Simulation summary

## wurtzite AlN (P6$_3$mc), (Ca$_\text{Al}$ + Zn$_\text{Al}$) complex, charge 0, spin 1, about C1 symmetry, nucleus: N with 2 Al at 1.86 Å, 1 Zn at 2.04 Å and 1 Ca at 2.20 Å, 3.8 Å from the atom with the most spin
HSE06 results
l = 1 component of the spin population in the atom's PAW sphere: 0.475 electrons

## monoclinic HfO$_2$ (P2$_1$/c), (S$_\text{O}$ + V$_\text{Hf}$) complex, charge -1, spin 1/2, on the O site with 3 Hf at a mean 2.08 Å, about C1 symmetry, nucleus: O with 2 Hf at 1.96 to 1.98 Å, 2.37 Å from the atom with the most spin
HSE06 results
remark: this charge is never the stable one
l = 1 component of the spin population in the atom's PAW sphere: 0.154 electrons

## α-Al$_2$O$_3$, (Zn$_\text{Al}$ + Zn$_\text{Al}$) complex, charge 0, spin 1, about Ci symmetry, nucleus: O with 3 Al at 1.83 to 1.94 Å and 1 Zn at 1.91 Å, 3.01 Å from the atom with the most spin, mean of 2 alike
HSE06 results
remark: HSE06, which gave the structure, may spread the hole too far
l = 1 component of the spin population in the atom's PAW sphere: 0.037 electrons